Computed values

1. amorphous indium gallium oxide with an atomic In:Ga ratio of 1:5, O atom (bonded to 1 In and 2 Ga; 3.15 Å from the defect) at interstitial H (charge +1; as a hydroxyl; nearest metals In at 2.4 Å, Ga at 2.5 Å, In at 2.6 Å, Ga at 3.0 Å and Ga at 3.4 Å): r2SCAN (remark: not checked against measurements; a learned potential made the glass; without the cell's charged background, about 0.2 eV higher per unit of positive charge; with the core hole its sign may differ) initial-state O 1s core-level binding energy shift relative to the O average in the defect-free film 0.21 eV, initial-state chemical shift of the O 1s XPS binding energy from the same atom's defect-free value 0.20 eV
2. amorphous InGaZnO4, O atom (bonded to 1 In and 2 Ga; 3.66 Å from the defect) at an O vacancy (charge 0; the missing O was bonded to 1 In, 2 Ga and 1 Zn; nearest metals In at 1.6 Å, Zn at 2.0 Å, Ga at 2.3 Å, Ga at 2.5 Å and Ga at 2.8 Å): r2SCAN (remark: not checked against measurements; a learned potential made the glass; with the core hole its sign may differ) initial-state O 1s core-level binding energy shift relative to the O average in the defect-free film 0.17 eV, initial-state chemical shift of the O 1s XPS binding energy from the same atom's defect-free value 0.00 eV
3. amorphous InGaZnO_x (In/Ga/Zn molar ratio 3/1/1), O atom (bonded to 4 In; 2.85 Å from the defect) at an O vacancy (charge 0; the missing O was bonded to 3 In; nearest metals In at 1.7 Å, In at 1.8 Å, In at 2.2 Å, In at 3.2 Å and Ga at 3.6 Å): r2SCAN (remark: not checked against measurements; a learned potential made the glass; with the core hole its sign may differ) initial-state O 1s core-level binding energy shift relative to the O average in the defect-free film -0.06 eV, initial-state chemical shift of the O 1s XPS binding energy from the same atom's defect-free value 0.15 eV
4. amorphous indium zinc oxide with an atomic In:Zn ratio of 1:5, O atom (bonded to 1 In and 3 Zn; 3.38 Å from the defect) at an O vacancy (charge 0; the missing O was bonded to 4 Zn; nearest metals Zn at 1.5 Å, Zn at 1.8 Å, Zn at 2.0 Å, Zn at 2.4 Å and Zn at 3.2 Å): r2SCAN (remark: not checked against measurements; a learned potential made the glass; with the core hole its sign may differ) initial-state O 1s core-level binding energy shift relative to the O average in the defect-free film 0.14 eV, initial-state chemical shift of the O 1s XPS binding energy from the same atom's defect-free value 0.16 eV
5. amorphous InGaZnO_x (In/Ga/Zn molar ratio 10/1/1), O atom (neighbours Ga at 2.05 Å (which has 6 O), In at 2.13 Å (6 O), In at 2.15 Å (5 O), In at 2.19 Å (6 O)), quenched structure 3, no defects: r2SCAN (remark: not checked against measurements; a learned potential made the glass) initial-state O 1s core-level binding energy shift relative to the O average in the defect-free film 0.40 eV
6. amorphous InGaZnO_x (In/Ga/Zn molar ratio 2/2/1), O atom (bonded to 2 In and 2 Zn; 2.51 Å from the defect) at interstitial H (charge -1; as a hydroxyl; nearest metals Ga at 2.4 Å, In at 2.4 Å, Zn at 2.5 Å, Zn at 2.7 Å and In at 3.1 Å): r2SCAN (remark: not checked against measurements; a learned potential made the glass; metals trap two of the electrons, and in HSE06 such forms are almost never as stable as charge +1; includes a lasting rearrangement of the glass; without the cell's charged background, about 0.2 eV higher per unit of positive charge; with the core hole its sign may differ) initial-state O 1s core-level binding energy shift relative to the O average in the defect-free film 0.07 eV, initial-state chemical shift of the O 1s XPS binding energy from the same atom's defect-free value -0.22 eV
7. amorphous indium gallium oxide with an atomic In:Ga ratio of 3:1, O atom (bonded to 4 In; 3.58 Å from the defect) at interstitial H (charge -1; as a hydroxyl; nearest metals Ga at 2.4 Å, Ga at 2.5 Å, In at 2.7 Å, Ga at 2.8 Å and In at 3.0 Å): r2SCAN (remark: not checked against measurements; a learned potential made the glass; it may ionize in a larger cell; metals trap two of the electrons, and in HSE06 such forms are almost never as stable as charge +1; includes a lasting rearrangement of the glass; without the cell's charged background, about 0.2 eV higher per unit of positive charge; with the core hole its sign may differ) initial-state O 1s core-level binding energy shift relative to the O average in the defect-free film 0.08 eV, initial-state chemical shift of the O 1s XPS binding energy from the same atom's defect-free value -0.31 eV
8. amorphous InGaZnO_x (In/Ga/Zn molar ratio 5/1/6), O atom (bonded to 4 In; 2.67 Å from the defect) at an O vacancy holding two H (charge +2; as one H on metal and a hydroxyl; the missing O was bonded to 3 In; nearest metals In at 2.0 Å, In at 2.3 Å, In at 2.6 Å, In at 2.9 Å and In at 3.3 Å): r2SCAN (remark: not checked against measurements; a learned potential made the glass; without the cell's charged background, about 0.2 eV higher per unit of positive charge; with the core hole its sign may differ) initial-state O 1s core-level binding energy shift relative to the O average in the defect-free film 0.32 eV, initial-state chemical shift of the O 1s XPS binding energy from the same atom's defect-free value 0.31 eV
9. amorphous In-Ga-Zn oxide (In:Ga:Zn = 4:2:3), O atom (bonded to 1 In and 2 Zn; 3.58 Å from the defect) at an O vacancy (charge 0; the missing O was bonded to 3 In and 1 Zn; nearest metals In at 1.9 Å, In at 2.2 Å, Zn at 2.3 Å, In at 2.3 Å and Zn at 3.2 Å): r2SCAN (remark: not checked against measurements; a learned potential made the glass; it may ionize in a larger cell; with the core hole its sign may differ) initial-state O 1s core-level binding energy shift relative to the O average in the defect-free film -0.50 eV, initial-state chemical shift of the O 1s XPS binding energy from the same atom's defect-free value 0.09 eV
10. amorphous gallium zinc oxide with an atomic Ga:Zn ratio of 2:1, O atom (bonded to 2 Ga and 1 Zn; 3.34 Å from the defect) at an O vacancy (charge 0; the missing O was bonded to 2 Ga and 1 Zn; nearest metals Ga at 1.5 Å, Ga at 1.7 Å, Zn at 2.2 Å, Ga at 3.2 Å and Ga at 3.3 Å): r2SCAN (remark: not checked against measurements; a learned potential made the glass; with the core hole its sign may differ) initial-state O 1s core-level binding energy shift relative to the O average in the defect-free film -0.69 eV, initial-state chemical shift of the O 1s XPS binding energy from the same atom's defect-free value -0.15 eV
11. amorphous gallium zinc oxide with an atomic Ga:Zn ratio of 1:2, O atom (bonded to 2 Ga and 1 Zn; to 3 Ga without the defect; 2.84 Å from the defect) at an O vacancy holding one H (charge -1; as H on metal; the missing O was bonded to 2 Ga and 2 Zn; nearest metals Ga at 1.8 Å, Zn at 2.6 Å, Zn at 2.8 Å, Zn at 3.3 Å and Zn at 3.4 Å): r2SCAN (remark: not checked against measurements; a learned potential made the glass; metals trap two of the electrons, and in HSE06 such forms are almost never as stable as charge +1; includes a lasting rearrangement of the glass; without the cell's charged background, about 0.2 eV higher per unit of positive charge; with the core hole its sign may differ) initial-state O 1s core-level binding energy shift relative to the O average in the defect-free film 0.16 eV, initial-state chemical shift of the O 1s XPS binding energy from the same atom's defect-free value -0.23 eV
12. amorphous In-Ga-Zn oxide (In:Ga:Zn = 1:4:1), O atom (bonded to 1 In and 2 Ga; to 1 In and 3 Ga without the defect; 2.55 Å from the defect) at an O vacancy holding two H (charge 0; as two H on metals; the missing O was bonded to 3 Ga; nearest metals Ga at 1.8 Å, Ga at 2.0 Å, Ga at 2.4 Å, Ga at 2.8 Å and Zn at 3.2 Å): r2SCAN (remark: not checked against measurements; a learned potential made the glass; with the core hole its sign may differ) initial-state O 1s core-level binding energy shift relative to the O average in the defect-free film 0.36 eV, initial-state chemical shift of the O 1s XPS binding energy from the same atom's defect-free value -0.14 eV
13. amorphous InGaZnO_x (In/Ga/Zn molar ratio 1/3/2), O atom (bonded to 2 In and 1 Ga; 2.84 Å from the defect) at interstitial H (charge -1; as a hydroxyl; nearest metals Ga at 2.4 Å, Ga at 2.5 Å, Ga at 2.5 Å, Ga at 2.7 Å and In at 3.3 Å): r2SCAN (remark: not checked against measurements; a learned potential made the glass; it may ionize in a larger cell; metals trap two of the electrons, and in HSE06 such forms are almost never as stable as charge +1; without the cell's charged background, about 0.2 eV higher per unit of positive charge; with the core hole its sign may differ) initial-state O 1s core-level binding energy shift relative to the O average in the defect-free film -0.32 eV, initial-state chemical shift of the O 1s XPS binding energy from the same atom's defect-free value -0.01 eV
14. amorphous indium gallium oxide with an atomic In:Ga ratio of 1:1, O atom (bonded to 3 In and 1 Ga; 3.45 Å from the defect) at an O vacancy holding one H (charge -1; as H on metal; the missing O was bonded to 3 In; nearest metals In at 1.7 Å, In at 1.9 Å, In at 2.4 Å, Ga at 3.4 Å and In at 3.4 Å): r2SCAN (remark: not checked against measurements; a learned potential made the glass; metals trap two of the electrons, and in HSE06 such forms are almost never as stable as charge +1; without the cell's charged background, about 0.2 eV higher per unit of positive charge; with the core hole its sign may differ) initial-state O 1s core-level binding energy shift relative to the O average in the defect-free film 0.23 eV, initial-state chemical shift of the O 1s XPS binding energy from the same atom's defect-free value -0.10 eV
15. amorphous InGaZnO_x (In/Ga/Zn molar ratio 5/1/3), O atom (bonded to 4 In; 2.29 Å from the defect) at interstitial H (charge -1; as H on metal; nearest metals In at 1.9 Å, In at 1.9 Å, In at 2.5 Å, In at 2.8 Å and Zn at 3.3 Å): r2SCAN (remark: not checked against measurements; a learned potential made the glass; usually not the lowest form at this charge; without the cell's charged background, about 0.2 eV higher per unit of positive charge; with the core hole its sign may differ) initial-state O 1s core-level binding energy shift relative to the O average in the defect-free film -0.36 eV, initial-state chemical shift of the O 1s XPS binding energy from the same atom's defect-free value -0.45 eV
16. amorphous InGaZnO_x (In/Ga/Zn molar ratio 2/1/1), O atom (of a hydroxyl; neighbours In at 2.24 Å (which has 5 O), In at 2.29 Å (6 O), In at 2.31 Å (5 O); H at 0.986 Å; 0.99 Å from the defect) at an O vacancy holding two H (charge +2; as one H on metal and a hydroxyl; the missing O was bonded to 1 In, 1 Ga and 1 Zn; nearest metals Ga at 1.8 Å, Zn at 2.1 Å, In at 2.1 Å, Ga at 3.0 Å and Zn at 3.6 Å): r2SCAN (remark: not checked against measurements; a learned potential made the glass; includes a lasting rearrangement of the glass; without the cell's charged background, about 0.2 eV higher per unit of positive charge; with the core hole its sign may differ) initial-state O 1s core-level binding energy shift relative to the O average in the defect-free film 0.57 eV, initial-state chemical shift of the O 1s XPS binding energy from the same atom's defect-free value 0.97 eV